* Sr$_2$CaPbS$_4$ in No. 10: PBEsol electron band mass 0.46 mₑ
* Cs$_2$RbInI$_4$ in No. 10: mBEEF volume 54.6 Å³/atom
* BaBiAsO6 in P312: PBEsol elastic constant C$_{33}$ 107.1 GPa, elastic constant C$_{44}$ 33.65 GPa, VRH Poisson's ratio 0.316, v$_L$ (polycrystal) 4.802 km s⁻¹, aggregate shear-wave velocity V$_S$ 2.489 km s⁻¹, Θ$_D$ (elastic) 333.0 K
* rhombohedral Bi2Se3 in R-3m, +2.4% uniaxial strain along [11-20]: PET-OMAD-S+D3(BJ) (machine-learned potential) total energy per atom referenced to zero strain 1.982 meV/atom, stress along the uniaxial loading direction (positive for tension) 0.964 GPa